| compound | system | functional | remark | specific resistance of one spin channel alone (spin up) [fΩ m²] | specific resistance of one spin channel alone (spin down) [fΩ m²] |
|---|---|---|---|---|---|
| Mn substituting for Ti at the (113) twin boundary in C54 TiSi2 | 2.79 solute atoms per nm², with a the shortest axis and c the longest | PBEsol + Landauer transport | the same calculation in r2SCAN missed its lab check on pure metals' clean boundaries; what a magnetic solute adds depends strongly on the functional; the functionals differ on the solute's moment; may not be converged; its magnetic state is unsure | 4.23 | 4.23 |
| Co at the Σ9 (221)[1-10] symmetric tilt boundary in face-centred cubic Rh | substitutional (Rh replaced), solute loading 2.31 atoms per nm² | LDA + Landauer transport | the same calculation in r2SCAN missed its lab check on pure metals' clean boundaries; the functionals differ widely on the added resistance; what a magnetic solute adds depends strongly on the functional; may not be converged | 0.796 | 0.838 |
| Mn segregated at the fcc Ir Σ5 (310)[001] symmetric tilt GB | substitutional (Ir replaced), solute loading 4.28 atoms per nm² | r²SCAN + Landauer transport | this method missed its lab check on pure metals' clean boundaries; the solute changed the boundary's structure; what a magnetic solute adds depends strongly on the functional; may not be converged | 1.65 | 1.46 |